DFT results

formula	symmetry	case	method	remark	result
fluorinated bixbyite Y2O3(111) with 3.1 F/nm²	-	reaction Y* + 3 F* + 2 HCl(g) → Y vacancy + YFCl2(g) + 2 HF(g) at a top Y atom (originally bonded to 3 O and 3 F), 1.94 nm² supercell	rev-vdW-DF2//r²SCAN+rVV10	r2SCAN+rVV10 missed its lab check on which materials etch	overall reaction energy per atom removed 8.03 eV
a-SiBCN containing 8 at.% H (Si28B24N54C8H10 cell)	-	one Ar atom, at the bottleneck in one glass model, encircled by 5 Si, 4 B, 1 C and 8 N atoms, centred 1.71 Å from the closest atom of the undistorted host, tightest contact 1.91 Å from guest Ar to host H	transition-state theory on r²SCAN+rVV10	not checked against measurements; the glass is a bond-switching model; may hold only below about 10^5 Pa; uncertain by an order of magnitude or more; a real film may be far more permeable	log10 of the permeability in mol/(m s Pa) (that cell's, dilute gas, 25 °C) -25.7
pseudomorphic Cu film on the bare TiC(100) surface	-	2-monolayer film	r²SCAN+rVV10	-	work function 4.44 eV; shortest distance from the first layer to substrate C 1.94 Å; Bader charge per atom of the first layer 0.04 e; magnitude of the top layer's Hirshfeld spin moment per atom 0.00 μB; top layer's d-band centre relative to the Fermi level -1.98 eV
a-InGaZnO4 with 6.9 OH/nm²	-	reaction O-Mg(C5H5)* + H2O → O-Mg(OH)* + CpH (co-reactant's ligand exchange; following O-H* + MgCp2 → O-Mg(C5H5)* + CpH; the grafted Mg is bonded to one O and one OH of the surface), 1.16 nm² supercell	transition-state theory on RPBE//r²SCAN+rVV10	r2SCAN+rVV10 missed its lab check on barriers; one patch of a glass that a learned potential made; the products lie above the transition state	log10 of the rate of crossing the barrier in s⁻¹ (from the gas at 1 Torr, per free site, 200 °C) 1.3; log10 of the rate of crossing the barrier in s⁻¹ (from the gas at 1 Torr, per free site, 300 °C) 1.4; log10 of the rate of crossing the barrier in s⁻¹ (from the gas at 1 Torr, per free site, 400 °C) 1.5
Ge-doped monoclinic Hf0.5Zr0.5O2 (P21/c) with 6.25% of cation sites substituted	-	epitaxial constraint: polar phase (001), biaxial strain -1%, orientation of lowest energy for this phase, 1 SQS, Hf15Zr15Ge2O64	PBEsol	not checked against measurements	mean static permittivity (at fixed strain) 19.3; static permittivity normal to the film (at fixed strain, with its long axis along the film's normal and its twofold axis in the film's plane) 16.2; mean optical permittivity 5.15; lowest principal static permittivity (at fixed strain) 16.1; middle principal static permittivity (at fixed strain) 20.6; highest principal static permittivity (at fixed strain) 21.2
lone Ru atom on free-standing defective graphene with a two-atom vacancy	-	-	rev-vdW-DF2 on r²SCAN+rVV10 geometries	the same calculation in r2SCAN+rVV10 missed its lab check	binding energy (at its deepest site, against the free atom, positive if bound) 7.84 eV; energy relative to the free atom (at the transition state for passing through) -6.39 eV; energy relative to an adatom on the pristine sheet (at its deepest site) -6.01 eV; energy relative to an adatom on the pristine sheet (at the transition state for passing through) -4.57 eV
an isolated pair of neutral Ga and Rb atoms	-	lowest electronic state found	scalar-relativistic r²SCAN	-	energy of the next electron configuration found above the lowest (0.25 Å apart) 0.58 eV; energy of the next electron configuration found above the lowest (0.5 Å apart) 0.35 eV; energy of the next electron configuration found above the lowest (0.6 Å apart) 0.41 eV; energy of the next electron configuration found above the lowest (0.7 Å apart) 0.81 eV; energy of the next electron configuration found above the lowest (2.2 Å apart) 0.98 eV; energy of the next electron configuration found above the lowest (2.4 Å apart) 0.64 eV
gas-phase ion-pair formation e⁻ + TaEtCl2 → TaEtCl⁺ (rearranged) + Cl⁻ + e⁻	-	-	ωB97M-V//ωB97X-D3(BJ)	not checked against measurements; a ground state's spin is unsure	thermochemical threshold energy at 0 K 8.11 eV
aqueous cleavage of the Al-O bond of Al(OH)2(H2O)-OSi(OH)3 (a cluster model of a silicate of Al) by oxalic acid	-	explicit solvation by 3 further H2O, 1 mol dm⁻³ etchant, mechanism in which the metal first coordinates the new ligand	r²SCAN-D4/SMD//B3LYP-D4	this method missed its lab check; the change with temperature is unreliable; the metal has fewer neighbors than in many solids, so may react far more easily than its film; the metal may hold too few waters; ωB97M-V's barriers on metals are below measured ones; forms with a further bridge, which can be much lower, were left out	log10 of the Eyring rate per bond in s⁻¹ (80 °C, 1 mol/L of etchant) 4.7
solid Rh(C6H8)(C5H4Me) (C6H8 has SMILES C1=CCCC=C1)	-	molecular crystal, space group P21/c, 4 formula units per primitive cell, hypothetical packing copied from the Ir analogue	rev-vdW-DF2	-	density 1.810 g/cm³; lattice constant along the unique axis 27.010 Å
elementary step CHCO* + * → CHC* + O* on Mo(111)	-	-	rev-vdW-DF2	-	C-O distance in the transition state (breaking bond) 1.88 Å; magnitude of the transition state's imaginary frequency (rigid slab) 471 cm-1; net Bader charge on the adsorbate in the transition state -2.04 e; zero-point correction to the forward barrier -0.05 eV
Al on W's site in a stack of amorphous HfO2 between W(110) electrodes with 6.2 more O per nm²	-	in the electrode's outer plane at interface 1, at a site bonded to 2 O + 6 W, 8.8×10¹³ per cm²	LAK	one site in one model	Bader charge of the Al atom 1.90 e
hydroxyl-terminated α-Al2O3(0001), 15.3 bridging OH per nm²	-	reaction O-H* + HfI4 → O-HfI3* + HI (first ligand exchange), 1.37 nm² supercell	transition-state theory on ωB97M-V//r²SCAN+rVV10	r2SCAN+rVV10 missed its lab check on barriers; a lower path may exist; a more strongly bound state lies off this path	log10 of the rate constant of crossing the barrier in s⁻¹ (from the adsorbed state, 100 °C) -1.7; log10 of the rate constant of crossing the barrier in s⁻¹ (from the adsorbed state, 200 °C) 1.5; log10 of the rate constant of crossing the barrier in s⁻¹ (from the adsorbed state, 300 °C) 3.6; log10 of the rate constant of crossing the barrier in s⁻¹ (from the adsorbed state, 400 °C) 5.1
zinc oxide	-	complex of Sn substituting for Zn and Li substituting for Zn, defect charge of +1	r2SCAN	-	Bader charge of O (one atom 1.4 Å from the defect's centre) -1.29 e; Bader charge of O (one atom 1.5 Å from the defect's centre) -1.31 e; Bader charge of O (mean over 2 atoms 2.8 Å from the defect's centre) -1.28 e; Bader charge of Zn (mean over 2 atoms 2.9 Å from the defect's centre) 1.27 e; Bader charge of O (mean over 2 atoms 3.0 Å from the defect's centre) -1.30 e; Bader charge of O (one atom 3.4 Å from the defect's centre) -1.28 e
P42/nmc ZrO2 containing 12.5 cation% Gd, 6.25 cation% Si and compensating vacancies on 3.12% of O sites	-	fully relaxed, single Zr26Gd4Si2O62 SQS	LDA	the same calculation in r2SCAN+rVV10 missed its lab check; the polar phase is strongly distorted; the tetragonal cell is distorted, and is tetragonal only on average	energy relative to the polar Pca21 phase -75.3 meV per formula unit
first intermediate in the aqueous cleavage of the Si-O bond of Si(OH)2F-OSi(OH)3 (a cluster model of SiO2) by H3PO4 with H3O⁺	-	3 further explicit waters, etchant at 1 mol/L, its parts already together, associative path; at this point: adduct	B3LYP-D4/C-PCM	-	Si-O distance (bond to the leaving group) 1.658 Å
rutile TiO2/GeO2 (001) superlattice	-	1 and 1 cation planes in turn, stress-free, space group Cmmm, the ideal rutile cell's axes a ≤ b	PBEsol on r²SCAN+rVV10 geometries	not checked against measurements	mean Born effective charge of Ti along a 4.86 e; mean Born effective charge of Ti along b 4.86 e; mean Born effective charge of Ti along c 7.57 e; mean Born effective charge of Ge along a 5.14 e; mean Born effective charge of Ge along b 5.14 e; mean Born effective charge of Ge along c 4.45 e
clean β-Si3N4(0001) slab	-	band of the rock of CH3 bonded to C (mixed with the rock of CH2 bonded to C and N; the 4th highest in wavenumber of 4 such; one mode per cell) at the reacting site after the step Hf(NEtMe)4 → Hf(NEtMe)3* + NEtMe*, 1.5 nm² surface cell	rev-vdW-DF2	not checked against measurements; the product may have lower forms	infrared intensity (per cell, field normal to the surface) 0.0 km/mol
silicon	-	Hf in an interstitial position, +2 charge state, spin-1, near-C_3v symmetry	HSE06	the ground state is unsure	net spin on all the Hf atoms 0.60 electrons; net spin on all the Si atoms 1.40 electrons
clean Ir(111)	-	ordered monolayer of the phosphonic acid C8H19O3P (R-PO(OH)2 → RPO3H* + ½ H2, R = octyl), molecular coverage 5.24 nm⁻², 1 per periodic cell	BEEF-vdW on rev-vdW-DF2 geometries	this kind of calculation missed its lab check; such changes were mostly too negative	change in work function on coating -2.56 eV
intermediate formed during F⁻-induced In–O scission of the In2O3 model cluster In(OH)2(H2O)-OIn(OH)2(H2O) in water	-	3 further explicit waters, etchant at 1 mol/L, a path on which the metal first binds the new group; at this point: with the bond whole and a new group other than water on the metal	ωB97M-V/SMD//B3LYP-D4	-	In-O Wiberg bond order (bond to the leaving group) 0.40; intrinsic atomic orbital charge on the central In 1.60 e; intrinsic atomic orbital charge on the leaving O -0.91 e; In-F Wiberg bond order (new bond) 0.37
amorphous SiO2 with 4.1 OH per nm²	-	C atom (in a molecule with no bond to the surface; bonded to 3 H and N; one of 6 alike) of intact adsorbed HfCp(NMe2)3, coverage 0.69 per nm²	PBEsol ΔSCF on r²SCAN+rVV10 geometries	its lab check passed, but had no case like this; one small patch, and a learned potential made the glass; the surface is metastable, as it has a lower form; at best metastable, as a reacted form is lower	core-level C 1s binding energy (from the vacuum level of the adsorbate-free surface, calibrated to one measured line) 290.85 eV
gas-phase reaction Mg(NMe2)2 → Mg(NMe2) + NMe2	-	-	CCSD(T)//PBE0-D3(BJ)	not checked against measurements	bond dissociation enthalpy at 298 K 285.7 kJ/mol
gas-phase reaction e + RhF2 → RhF + F⁺ + 2e	-	-	PBE0-D3(BJ)//ωB97X-D3(BJ)	not checked against measurements	thermochemical threshold energy at 0 K 21.83 eV
a Si dangling bond (backed by two Ge and one O) near the interface of HfO2/SiO2 on Si0.75Ge0.25(001) strained to Si	-	0.4 Å into the Si0.75Ge0.25 from interface 4, the lower (001) face of Si0.75Ge0.25 against SiO2, total charge 0, reaction: Si-F + H2O → Si-OH + HF	r2SCAN	one path at one site in one model; only H's modes are counted; not checked against measurements	zero-point correction to the forward barrier (with hydrogen) -0.142 eV; zero-point correction to the forward barrier (with deuterium) -0.100 eV; zero-point correction to the reverse barrier (with hydrogen) -0.091 eV; zero-point correction to the reverse barrier (with deuterium) -0.064 eV; zero-point correction to the reaction energy (with hydrogen) -0.051 eV; zero-point correction to the reaction energy (with deuterium) -0.036 eV
clean Ru(0001)	-	tetrakis(dimethylamido)hafnium adsorbed on a full inhibitor layer of trimethylamine (bound by NMe3 → C3H8N* + ½ H2; 3.2 per nm²), less one molecule per cell,, surface cell area 1.57 nm²	r²SCAN+rVV10	not checked against measurements	molecular adsorption energy (negative if bound) -1.09 eV
an O vacancy near the interface of amorphous Al2O3 on amorphous InGaZn4O7	-	5.0 Å into the amorphous InGaZn4O7 from interface 1, at a site bonded to 1 Ga + 3 Zn	HSE06	one site in one model; includes a wider rearrangement of the stack; a lower structure may be missing; this method missed its lab check	effective correlation energy U (charge +1) -1.32 eV
cubic silver	#225	free-standing (110) slab, 1.74 nm thick,, 12 monolayers, 300 K, transport along [001]	PBEsol on rescaled r²SCAN geometries	not checked against measurements	ballistic conductance per width 17.2 G₀/nm; ballistic conductance per cross-sectional area 0.775 ×10¹⁵ S/m²; ratio to the bulk's ballistic conductance per area 0.890; ratio to the bulk's conductivity (at the same constant relaxation time) 0.748
cubic copper	#225	free-standing (110) slab, 5.06 nm thick,, 40 monolayers, 300 K, transport along [001]	PBEsol on rescaled r²SCAN geometries	not checked against measurements	ballistic conductance per width 64.7 G₀/nm; ballistic conductance per cross-sectional area 0.995 ×10¹⁵ S/m²; ratio to the bulk's ballistic conductance per area 0.889; ratio to the bulk's conductivity (at the same constant relaxation time) 0.815
initially clean bixbyite In2O3(111) with 3.4 O atoms per nm² each replaced by 2 Cl	-	removal of one surface atom as InCl3(g), 1.78 nm² supercell	RPBE//r²SCAN+rVV10	not checked against measurements; a rebuilt layer, which a real surface needn't reach; an upper bound	removal energy (at the easiest site found, with any ligands taken from the surface) 1.67 eV
trigonal Ni-Al compound Ni2Al3	#164	disorder due to antisite defects, long-range order parameter S = 0.75, with 1 fully ordered and 0 fully disordered	r²SCAN on PBEsol geometries	-	density of states at the Fermi level 0.32 states/(eV atom); energy above the perfect crystal 0.163 eV/atom
the aqueous conversion of [Cu(SO4)(H2O)5] (octahedral, doublet, ligand bound by 1 sulfuryl O) to [Cu(SO4)(H2O)4] (square pyramidal, doublet, ligand bound by 1 sulfuryl O)	-	balanced by liquid water; ligand, in any protonation state: sulfate	ωB97M-V/SMD//B3LYP-D4 with no outer waters	not checked against measurements	standard Gibbs energy change at 25 °C -3.0 kJ/mol